Compound & Case & Theory & Remark & Harmonic O-H stretch wavenumber [cm-1] & O-H bond length [Å] & Bader charge of H [e] \\
\hline
H_i defect in amorphous Sn-Zn oxide, cation ratio Sn:Zn = 1:2 & +1 charge state, Sn–OH–Zn hydroxyl, d(Sn–O) = 2.04 Å, d(Zn–O) = 2.15 Å, d(H···O) = 1.72 Å to the next O & r²SCAN & a learned potential made the glass; this method's wavenumbers just missed their lab check & 3425 & 0.978 & 0.60 \\